* Pt3P2 [Cm], no spin: r2SCAN volume per atom 16.7 Å3/atom
* Mg2Ga2O5 [P-1]: r2SCAN volume per atom 9.9 Å3/atom
* Sn4PoSe3 [Pm-3m]: r²SCAN+rVV10 volume per atom 28.8 Å3/atom
* LaCo2AlO5 [P1]: r²SCAN+U volume per atom 10.8 Å3/atom
* AgInZrTe4 [P1]: r²SCAN+rVV10 volume per atom 31.6 Å3/atom
* BPF6 [P3]: r²SCAN+rVV10 volume per atom 14.0 Å3/atom
* CuSnO3 (copper metastannate) [Cc]: r²SCAN+U volume per atom 11.2 Å3/atom
* Sc3WO6 [Ibca]: r²SCAN+U volume per atom 12.1 Å3/atom